| formula | symmetry | functional | remark | formation energy from the elements [eV per atom] |
|---|---|---|---|---|
| monoclinic As3In4Sb | Cm | DFT (PBE) | doubtful: it includes the strain energy of another functional's geometry | -0.20 |